Computed values

Crystal, Case, Functional, Remark, Initial-state In 1s core-level shift (CLS) from the mean In binding energy in the defect-free film [eV], Initial-state In 1s core-level binding energy shift relative to the same atom in the defect-free structure [eV]
amorphous InGaZnO4, "In atom (bonded to 4 O; 3.28 Å from the defect) at an O vacancy holding one H (charge -1; as H on metal; the missing O was bonded to 2 Ga and 1 Zn; nearest metals Zn at 1.6 Å, Ga at 1.8 Å, Ga at 1.9 Å, Zn at 3.2 Å and In at 3.3 Å)", DFT (r2SCAN), "not checked against measurements; a learned potential made the glass; it may ionize in a larger cell; metals trap two of the electrons, and in HSE06 such forms are almost never as stable as charge +1; without the cell's charged background, about 0.2 eV higher per unit of positive charge; with the core hole its sign may differ", 0.09, 0.00